Calculated properties

| Crystal | Space group | System | Method | Remark | Ideal shear strength (first peak of the true stress) [GPa] | Ratio of the ideal strength to the shear modulus |
|---|---|---|---|---|---|---|
| MgF2 | P42/mnm, No. 136 | rutile-type, [001] shear of (010) planes, otherwise stress-free | r2SCAN | this method missed its lab check | 14.1 | 0.241 |